1. InGaZnO4 in a low-density amorphous state at 4.75 g/cm³, O atom (bonded to 2 Ga and 1 Zn; 2.98 Å from the defect) at an O vacancy holding one H (charge -1; as H on metal; the missing O was bonded to 2 Ga and 1 Zn; nearest metals Zn at 1.7 Å, Ga at 1.7 Å, Ga at 2.9 Å, Ga at 3.5 Å and In at 3.8 Å): LAK on r2SCAN geometries (remark: such values missed their lab check; a learned potential made the glass; metals trap two of the electrons, and in HSE06 such forms are almost never as stable as charge +1) ¹⁷O quadrupole coupling constant (C_Q) 5.60 MHz